Calculated properties

| crystal | space group | functional | result |
|---|---|---|---|
| Al5Fe6Cr | Cmmm, No. 65 | r2SCAN meta-GGA | formation energy -0.11 eV per atom |
| C28H12F4N4O2S2 | P-1, No. 2 | r2SCAN+rVV10 | electron density of states mass 5.0 m_e; effective density of conduction states at 300 K 2.8e+20 per cm³; distance to the next conduction band 2.35 eV; hole mass 4.4 m_e; hole density of states mass 4.0 m_e; effective density of valence states at 300 K 2e+20 per cm³ |
| Cs2SiSe2S | C2/m, No. 12 | r2SCAN+rVV10 | field gradient Vzz (Si) -2.85 ×10²¹ V/m²; field gradient's asymmetry (Si) 0.85; field gradient Vzz (S) -12.4 ×10²¹ V/m²; field gradient's asymmetry (S) 0.57; quadrupole coupling size (S) 20.7 MHz; highest NQR line (S) 10.9 MHz |
| BaKAsS3 | P2_1/c, No. 14 | r2SCAN+rVV10 | mean Bader charge (K) 0.84 e; mean Bader charge (Ba) 1.49 e; mean Bader charge (As) 0.74 e; mean Bader charge (S) -1.02 e |